Calculated properties

Calculations on an isolated sheet of ZrSSe with DFT-PBE yield a ΔH_f of -1.46 eV per atom.